Simulation summary

formula	symmetry	theory	bulk modulus [GPa]
Sr₄Ni₂Pt₆Si₃Ge₅	Fmm2, #42	MACE-MPA-0 (machine-learned potential)	93